PBE0-D3(BJ)//ωB97X-D3(BJ) run on gas-phase protolysis Ir(MeCp)(chd) + N2H4 → Ir(NH2NH)(chd) + MeCpH, MeCpH: 1-methylcyclopentadiene, chd: 1,3-cyclohexadiene (remark: the same calculation in ωB97M-V missed its lab check on transition metals' reaction enthalpies) finished: enthalpy of reaction at 298 K = 155.5 kJ/mol
r2SCAN-D4//ωB97X-D3(BJ) run on the gas-phase silylation Ni(CH2CHCH2)Cp + SiH2Cl2 → Ni(SiHCl2)Cp + CH3CHCH2 (remark: not checked against measurements; a ground state's spin is unsure) finished: enthalpy of reaction at 298 K = 52.7 kJ/mol
PBE0-D3(BJ) run on gas-phase reaction V(NtBu)Et3 → V(NtBu)HEt2 + C2H4 (remark: not checked against measurements) finished: reaction enthalpy at 298 K = 136.5 kJ/mol, entropy of reaction, ΔS_rxn (T = 298 K, P = 1 bar) = 123 J/(mol K)
ωB97M-V//PBE0-D3(BJ) run on the gas-phase reaction EtCpH → EtCp + H, EtCpH: 1-ethylcyclopentadiene (remark: not checked against measurements) finished: reaction enthalpy at 298 K = 335.3 kJ/mol
PBE0-D3(BJ)//ωB97X-D3(BJ) run on the gas-phase protolysis AlF3 + HN(CH3)2 → Al(N(CH3)2)F2 + HF finished: enthalpy of reaction at 298 K = 74.0 kJ/mol
RPBE//PBE0-D3(BJ) run on gas-phase reaction Al(iPr-amd)Cl2 → Al(CH3CH(CH3)NC(CH3)NCHCH3)Cl2 + CH3, iPr-amd: N,N'-diisopropylacetamidinate (remark: not checked against measurements) finished: reaction enthalpy at 298 K = 264.6 kJ/mol
ωB97M(2)//PBE0-D3(BJ) run on gas-phase reaction V(NEt2)4 + H2O → V(NEt2)3(OH) + HNEt2 (remark: not checked against measurements) finished: reaction enthalpy at 298 K = -29.6 kJ/mol
PBE0-D3(BJ) run on gas-phase reaction Zr(NEt2)4 + HF → ZrF(NEt2)3 + HNEt2 (remark: not checked against measurements) finished: reaction enthalpy at 298 K = -124.3 kJ/mol, entropy of reaction, ΔS_rxn (T = 298 K, P = 1 bar) = 27 J/(mol K)
PW6B95-D3(BJ)//ωB97X-D3(BJ) run on gas-phase reaction HfCl4 + Si(OCH3)(OSiH3)3 → Hf(CH3O)Cl3 + SiCl(OSiH3)3, second reactant: a molecular model of a methoxy group; surface modeled: silica (remark: not checked against measurements) finished: enthalpy of reaction at 298 K = 12.4 kJ/mol
ωB97M-V//PBE0-D3(BJ) run on gas-phase reaction Sc(acac)3 + H2O → Sc(OH)(acac)2 + Hacac, acac: acetylacetonato (remark: not checked against measurements) finished: reaction enthalpy at 298 K = 85.7 kJ/mol, reaction free energy at 298 K and 1 bar = 66 kJ/mol, reaction free energy at 500 K and 1 bar = 51 kJ/mol, reaction free energy at 700 K and 1 bar = 37 kJ/mol
rev-vdW-DF2//PBE0-D3(BJ) run on gas-phase reaction IrF4 → IrF3 + F (remark: not checked against measurements) finished: reaction enthalpy at 298 K = 434.0 kJ/mol
CCSD(T)//PBE0-D3(BJ) run on the gas-phase reaction AlH2(hmds) → AlH + SiMe3(NHSiMe3), hmds: bis(trimethylsilyl)amido (remark: not checked against measurements) finished: reaction enthalpy at 298 K = 211.6 kJ/mol